Simulation summary

* clean Ru(0001) surface after uptake of 1.3 I atoms/nm², reaction 1/2 I2(g) → I(surface), 0.76 nm² surface cell: r²SCAN+rVV10 (remark: this method missed its lab check) mean energy of reaction for building up this coverage from zero -2.75 eV
* gas-phase adduct of Nb(CH$_{3}$)$_{3}$Cl$_{2}$ with N$_{2}$H$_{4}$ preceding protonolysis to Nb(NH$_{2}$NH)(CH$_{3}$)$_{2}$Cl$_{2}$ and CH$_{4}$, total electron spin 0: r²SCAN-D4//ωB97X-D3(BJ) (remark: not checked against measurements) relative enthalpy at 298 K (vs. separated reactants) -54.5 kJ mol⁻¹
* OH-terminated α-cristobalite SiO$_{2}$(101) with 4.9 single Si-OH groups per nm², band of the Si-O stretch of OH bonded to Hf and Si (one mode per cell) at the reacting site after the step O-HfCl(OH)2* + H2O → O-Hf(OH)3* + HCl (earlier: HfCl4 binds at O-H and loses Cl as HCl, then H2O replaces the grafted group's Cl with OH, releasing HCl (twice)), cell area 1.6 nm²: rev-vdW-DF2 (remark: not checked against measurements; the product may have lower forms) absolute IR intensity A per cell (E-field perpendicular to the surface) 26 km/mol
* Hf$_{0.5}$Zr$_{0.5}$O$_{2}$ (polar orthorhombic, No. 29) doped with Y on 6.25% of cation sites and H on 3.12% of anion sites, at zero stress, one Hf$_{15}$Zr$_{15}$Y$_{2}$O$_{62}$H$_{2}$ SQS realization, spatially uniform switching, roles of polar and spacer layers exchanged: HSE06 on r²SCAN+rVV10 geometries (remark: not checked against measurements; the band's highest image may be no saddle; may be too low, as this method's own top may lie elsewhere; another path to the same state is lower) ferroelectric switching barrier 46.4 meV per formula unit
* third transition state in the aqueous oxidation of the Si-Ge bond of SiH(OH)2-GeH3 (a cluster model of SiGe) by H2O2 with F⁻, 3 further explicit waters, etchant at 1 mol/L, its parts already together, multistep oxidation; at this point: Ge-O forms, O-O breaks and 2 H transfers: ωB97M-V/SMD//B3LYP-D4 IAO atomic charge at the Si centre 1.73 e, IAO atomic charge on the departing Ge atom -0.36 e
* GaN(0001) with three Cl for every four top Ga atoms, recoil ejection of N from the surface, momentum imparted along the outward normal to N lying 2.76 Å below the uppermost atom and held to the surface by 4 N-Ga bonds, 1.05 nm² surface cell at 0 K: RPBE on r²SCAN geometries (remark: not checked against measurements) neutral N removal energy at frozen geometry 7.92 eV
* amorphous oxide with a metal composition of In:Ga:Zn = 2:3:1, In atom (with a share of the trapped electrons; neighbours O at 2.11, 2.12 and 2.12 Å; nearest metal In at 2.70 Å; 3.25 Å from the defect) at interstitial H (charge -1; as a hydroxyl; nearest metals Ga at 2.4 Å, Ga at 2.5 Å, In at 2.6 Å, Ga at 2.8 Å and In at 3.2 Å): HSE06 on r²SCAN geometries (remark: such values missed their lab check, which had only other elements; a learned potential made the glass; the structure isn't a minimum in HSE06; metals trap two of the electrons, and in HSE06 such forms are almost never as stable as charge +1) nuclear quadrupole interaction constant C_Q(¹¹⁵In) -223 MHz, quadrupole asymmetry parameter η 0.82
* amorphous oxide with a metal composition of In:Ga:Zn = 1:4:1, In atom (bonded to 5 O at 2.04 to 2.29 Å), pristine, quenched model 4: HSE06 on r²SCAN geometries (remark: such values missed their lab check, which had only other elements; a learned potential made the glass) nuclear quadrupole interaction constant C_Q(¹¹⁵In) -351 MHz
* zero-bias junction of w-Al$_{0.67}$Sc$_{0.33}$N(0001) with Ti-terminated TiN(111) on both sides, 8 cation planes thick, ordered alloy with zigzag chains of the rarer cation, rock-salt TiN strained to fit the film, abrupt single-domain model, polarized from bottom to top, with one added H atom in the layer of cation plane 5 from the bottom, one per 55 Å², neutral cell: r²SCAN+rVV10 (remark: not checked against measurements; the electrode is strained by up to 5.6%) formation energy of the added H, relative to H$_{2}$ at 0 K, uncorrected 1.37 eV, electron donation from the defect to the bottom electrode (BE) atoms by Bader partitioning 0.19, Bader electron transfer ΔN (defect → top-electrode atoms) -0.04, Bader charge of the added H 0.34 e
* 6-layer stack of MoS$_{2}$ in AbA BcB CaC AbA BcB AbA stacking, atomic planes listed from the bottom, A/B/C for anions and a/b/c for cations: r²SCAN+rVV10 (remark: not checked against measurements) site-averaged electrostatic potential difference φ_2 − φ_1 (layers indexed bottom to top) -46.6 mV, Δn$_{e}$ transferred upwards from layer 1 to layer 2 1.67 ×10¹² cm⁻², site-averaged electrostatic potential difference φ_3 − φ_2 (layers indexed bottom to top) -55.9 mV, Δn$_{e}$ transferred upwards from layer 2 to layer 3 1.76 ×10¹² cm⁻², site-averaged electrostatic potential difference φ_4 − φ_3 (layers indexed bottom to top) -56.4 mV, Δn$_{e}$ transferred upwards from layer 3 to layer 4 1.77 ×10¹² cm⁻²
* substitutional zinc (Zn_Al) near the interface in an amorphous Al$_{2}$O$_{3}$-on-InGaZnO$_{4}$ stack, both layers amorphous, d = 1.3 Å from interface 2 into a-Al$_{2}$O$_{3}$, local coordination 4 × O: HSE06 (remark: one site in one model; this method missed its lab check) isotropic O-17 hyperfine coupling constant of the atom with the largest spin density, charge state 0 -44.4 MHz
* one niobium atom incorporated on the tungsten sublattice of tetragonal WSi$_{2}$ at 3.1 Å below the silicon-terminated (112) face: BEEF-vdW on rescaled rev-vdW-DF2 geometries (remark: the same calculation in rev-vdW-DF2 missed its lab check on pure metals) ΔE$_{sub}$ (Nb from Nb(s), W to W(s)) -0.34 eV, segregation energy ΔE$_{seg}$ referenced to a like site 5.1 Å beneath the surface (negative values favour this site) -0.03 eV
* amorphous Ga-Zn-O with Ga:Zn = 1:1, H atom (neighbours Zn at 1.71 Å (which has 3 O), Zn at 1.77 Å (3 O); nearest O at 2.50 and 2.92 Å) at an O vacancy holding two H (charge 0; as two H on metals; the missing O was bonded to 1 Ga and 2 Zn; nearest metals Ga at 1.8 Å, Zn at 2.0 Å, Zn at 2.1 Å, Zn at 2.8 Å and Zn at 3.7 Å): HSE06 on r²SCAN geometries (remark: such values missed their lab check, which had only other elements; a learned potential made the glass) ²H C_Q -0.038 MHz, quadrupole asymmetry parameter η 0.84
* amorphous Si3N4 with 4.3 NH2 and 4.3 NH per nm², etch step (*N)3Si(NH2) + HF(g) + NH3(g) → (*N)2SiF(NH2) + *NH + NH3(g) (HF breaking the Si-N back bond, with NH3 as the proton's relay), at the Si that starts bonded to N at 1.73, N at 1.73, N at 1.79 and N at 1.79 Å, whose 1.79 Å bond breaks, 1.16 nm² cell: r²SCAN+rVV10 (remark: not checked against measurements; one patch of a glass that a learned potential made; one site of one small amorphous model; the product has a lower form; the surface is metastable, as it has a lower form) reaction energy ΔE at the most favourable site found (isolated reactants to isolated products) -2.14 eV
* monoclinic HfO$_{2}$($\bar{1}$11) ALD starting surface with 2.3 terminal hydroxyls and 2.3 bridging hydroxyls (OH) per nm², reaction W(CO)6 → W(CO)5* + CO (neutral ligand's displacement), 1.31 nm² surface cell: HSE06-D3(BJ)//r²SCAN+rVV10 (remark: not checked against measurements) overall reaction energy, from separated reactants to separated products -0.11 eV, energy of reaction from isolated reactants to adsorbed products, before any product desorbs -0.48 eV, desorption energy of the gas-phase product 0.37 eV
* Langmuir–Hinshelwood step N$_{2}$H$_{4}$* + I* → NH$_{2}$NH* + HI* on the (110) surface of Mo precovered with 5.3 I per nm², surface cell area 1.12 nm²: rev-vdW-DF2 (remark: this method missed its lab check on clean surfaces' barriers; the barrier may be too high, as the path starts above the reactants' lowest state) E$_{a}$,rev (from separately adsorbed products) 0.94 eV, transition-state energy relative to that on the clean surface, both referenced to the gas phase 1.01 eV
* monoclinic ZrO$_{2}$($\bar{1}$11), hydroxylated with 2.3 nm⁻² terminal OH, 2.3 nm⁻² bridging OH and 2.3 nm⁻² H$_{2}$O, reaction O-H* + Ta(NMe2)5 → O-Ta(NMe2)4* + HNMe2 (first ligand exchange), 1.33 nm² surface cell: r²SCAN+rVV10 (remark: this method missed its lab check on barriers) transition-state energy relative to the adsorbed state 0.10 eV, energy of the transition state above the separated reactants -0.87 eV, E$_{a}$,rev (from adsorbed products) 0.50 eV
* 2H-MoTe$_{2}$, silver substitutional on molybdenum: r²SCAN+rVV10 with HSE06 band edges (remark: such peaks were too low in GaN) PL band maximum ħω_max for radiative capture of a VBM hole in charge state -1 0.64 eV
* near-interface As vacancy at Al$_{2}$O$_{3}$ on cation-terminated In$_{0.5}$Ga$_{0.5}$As(001), 4.9 Å from interface 1 toward the In$_{0.5}$Ga$_{0.5}$As bulk, top cation-terminated (001) In$_{0.5}$Ga$_{0.5}$As/Al$_{2}$O$_{3}$ boundary, bonds to 2 Ga + 2 In: HSE06 (remark: one site in one model; one charge is only metastable; includes a wider rearrangement of the stack; not converged with the cell's size; this method missed its lab check; includes rebonding) ΔQ (+3/+1) 19.8 amu^½ Å
* cuprite (Cu$_{2}$O), complex of a nitrogen substitutional on oxygen and a chlorine substitutional on oxygen, ground-state configuration in each charge state: HSE06 (remark: not checked against measurements) minimum principal component of the elastic dipole tensor for q = 0 (positive = expansive) 9.7 eV, middle principal value of the elastic dipole tensor P$_{ij}$ at q = 0 (positive = expands the crystal) 11.0 eV, largest principal value of the elastic dipole tensor in charge state 0 (positive for lattice expansion) 12.1 eV
* amorphous Ga-Zn-O with Ga:Zn = 2:1, O atom (bonded to 2 Ga and 1 Zn; 2.74 Å from the defect) at an O vacancy (charge 0; the missing O was bonded to 3 Ga; nearest metals Ga at 1.4 Å, Ga at 1.6 Å, Ga at 2.0 Å, Zn at 3.4 Å and Ga at 3.5 Å): r2SCAN (remark: not checked against measurements; a learned potential made the glass; with the core hole its sign may differ) initial-state O 1s binding energy relative to the average for oxygen in the defect-free film -0.09 eV, O 1s binding energy shift without final-state effects, relative to the same atom in the absence of the defect 0.29 eV
* (111) surface of diamond covered with hydrogen except at the reaction site, reaction BH3(g) → BH2* + H* (dissociative adsorption) at two neighbouring top atoms (bare C and bare C), 0.88 nm² surface cell: r²SCAN+rVV10 B-C bond length of the newly formed bond in the product 1.58 Å, H-C bond length of the newly formed bond in the product 1.11 Å
* the gas-phase ligand exchange TaH2I3 + AlH3 → TaH3I2 + AlH2I: transition-state theory with Eckart tunneling on CCSD(T)//ωB97X-D3(BJ) (remark: not checked against measurements; in ωB97M-V at 300 °C it's limited by collisions, so only an upper bound; overstated, as the saddle lies below the reactants; the pair may be trapped as a complex; its basis overbinds saddles with such heavy atoms, so the barrier is probably too low) common logarithm of the high-pressure limiting rate coefficient in cm³ molecule⁻¹ s⁻¹ at 100 °C -9.4, common logarithm of the high-pressure limiting rate coefficient in cm³ molecule⁻¹ s⁻¹ at 200 °C -9.4, common logarithm of the high-pressure limiting rate coefficient in cm³ molecule⁻¹ s⁻¹ at 300 °C -9.3, common logarithm of the high-pressure limiting rate coefficient in cm³ molecule⁻¹ s⁻¹ at 400 °C -9.3
* gaseous CoCl2(C2H4), name: dichloro(ethylene)cobalt: binary-encounter-Bethe (BEB) theory on Hartree-Fock orbitals with an ωB97M-V threshold (remark: not checked against measurements) electron-impact TICS at 10 eV 0.00331 Å², electron-impact TICS at 12 eV 0.180 Å²